DFT results

Task: estimate the r2SCAN result for Li4GeSi [Amm2].
Answer: lowest intraband plasma frequency over all polarization directions 2.08 eV, maximum plasma frequency over all directions 7.60 eV, rms Fermi velocity 8.59 10⁵ m/s, bulk resistivity times mean free path, ρ0λ 18.6 10⁻¹⁶ Ω m², (ρλ)_min (best transport axis) 8.9 10⁻¹⁶ Ω m² and ρ0λ along the worst transport axis 63.4 10⁻¹⁶ Ω m²

Task: estimate the r2SCAN+rVV10 result for LuAlC [Cmcm, #63].
Answer: lowest intraband plasma frequency over all polarization directions 2.33 eV, maximum plasma frequency over all directions 3.54 eV, rms Fermi velocity 6.55 10⁵ m/s, bulk resistivity times mean free path, ρ0λ 40.8 10⁻¹⁶ Ω m², (ρλ)_min (best transport axis) 29.6 10⁻¹⁶ Ω m² and ρ0λ along the worst transport axis 53.7 10⁻¹⁶ Ω m²